Computed values

PbThO4 in No. 14, (21-1) face by HSE06, as a correction to r2SCAN+rVV10 → HSE06 ionization potential 7.75 eV, depth of the HSE06 conduction band edge below the vacuum level at the most stable surface 5.23 eV
Si2O3S2 in No. 15, (112) face by r2SCAN → surface energy per unit area 0.84 J/m2
CrZr31O15N33 in No. 1 by r2SCAN → formation enthalpy -2.30 eV per atom
MgTaCoZn in No. 216 by r2SCAN → theoretical energy band gap 0.66 eV
RbZr2N3 in No. 164 by r2SCANh → theoretical minimum direct band gap 3.11 eV, theoretical band-gap energy (incl. SOC) 2.48 eV, theoretical density 5.81 g/cm³, energy relative to competing phases -77 meV/atom
MgAs2O5 in P-1, (100) surface by r2SCAN → *H2O adsorption energy ΔE from r2SCAN -1.25 eV
BaSr2GeO5 in No. 140 by HSE06 → net magnetization 0.00 Bohr magnetons per atom
Sc2PtGe6 in No. 65, (151) face by r2SCAN → surface energy per unit area 1.04 J/m2
InAs2O6 in No. 173, start: r²SCAN by G₀W₀@r2SCAN → minimum direct band gap Eg (G0W0 on r2SCAN) 5.30 eV, lowest direct bandgap relative to the fundamental bandgap (one-shot GW from r2SCAN) 0.09 eV
MgNb3Ru4 in No. 139, neutral niobium monovacancy, Nb-rich regime by r2SCAN → ΔEf 1.82 eV
La4Be63Si4 in No. 174 by r2SCAN → volume per atom 10.1 Å³ per atom
RbLiGaSbTeO8 in No. 81 by PBEsol → theoretical minimum direct band gap 1.66 eV
Zn7Ga2 in No. 162 by r2SCAN → theoretical density 7.31 g/cm³, energy relative to competing phases 57 meV/atom, atomisation energy per atom 1.72 eV per atom, density of states at the Fermi level 0.26 per eV per atom
LiNb3O8 in P-421m by r2SCAN → net magnetization 0.00 Bohr magnetons per atom
Ag3NbS4 in No. 218 by r2SCAN+rVV10 → energy relative to competing phases 92 meV/atom
Tl2ReO5 in No. 143 by r2SCAN → theoretical minimum direct band gap 2.89 eV
Mg2SnSe4 in No. 65 by r2SCAN+rVV10 → net magnetization 0.00 Bohr magnetons per atom
W3MoS8 in P-6m2 by r2SCAN+rVV10 → formation enthalpy -0.94 eV per atom
Ni2Te in No. 129 by r2SCAN → shear modulus G 39 GPa, modulus of elasticity 107 GPa
Mg3Al2Si3O12 garnet, gap: HSE06, wavelength: 589, thickness: 500 by r2SCAN with independent particles and HSE06's gap, at 589 nm → n at 589 nm (for ħω < direct Eg) 1.69, birefringence Δn at 589 nm for a photon energy below the direct gap 0.000
Co4Al3Ge in No. 229 by r2SCAN → formation enthalpy -0.41 eV per atom
NaGdI4 in No. 13 by r2SCAN → formation enthalpy -1.57 eV per atom
CsRbMo3Tc3Sb3Se3 in No. 11 by LDA → theoretical density 6.72 g/cm³, energy relative to competing phases 64 meV/atom
NaNb4C2N3 in No. 166 by r2SCAN → bulk modulus 207 GPa
Y3Sc2Sn3 in P63/mcm by r2SCAN → theoretical energy band gap 0.00 eV
Co3Ni2Ge3B in P63/mcm, no spin by r2SCAN → formation enthalpy -0.04 eV per atom
BaTi2AlO in No. 129 by r2SCAN (remark: the magnetic order is undecided) → maximum local magnetic moment 1.06 Bohr magnetons, magnetic polarization J 0.00 T, magnitude of the spin polarization at the Fermi level 0.00 %, energy change from FM to the most stable non-FM ordering -1 meV per magnetic atom
KTa6Se8 in No. 147 by r2SCAN → theoretical density 9.43 g/cm³, energy relative to competing phases 41 meV/atom, atomisation energy per atom 5.48 eV per atom, density of states at the Fermi level 0.14 per eV per atom
Sc7Pd40BeSn8 in I4/mmm, (001) surface by r2SCAN → work function 4.66 eV
Ag2MgHfO4 in No. 15, (22-3) face by r2SCAN → surface energy per unit area 1.03 J/m2
Sr2CdMoO6 in P21/c by r2SCAN → net magnetization 0.00 Bohr magnetons per atom
Y2Mg3ONSe3Br in No. 11, (11-3) face by r2SCAN+rVV10 → surface energy per unit area 0.70 J/m2